{"formula": "fluorinated monoclinic HfO2(-111), with 18.3 F per nm²", "case": "N atom (bonded to 2 C and Sn; one of 2 alike) of intact adsorbed Sn(NMe2)4, coverage 0.76 per nm²", "xc": "r²SCAN ΔSCF on r²SCAN+rVV10 geometries", "remark": "not checked against measurements; the surface is metastable, as it has a lower form; a bond of the surface opens", "XPS chemical shift of N 1s relative to nitrogen bonded to 2 C and Sn in gaseous tetrakis(dimethylamino)tin [eV]": 2.25, "N 1s BE shift (initial-state only, vs. N bound to 2 C and Sn in TDMASn gas) [eV]": 3.05, "final-state (screening) part of the N 1s shift relative to N bonded to 2 C and Sn in gaseous Sn(NMe2)4 [eV]": -0.80}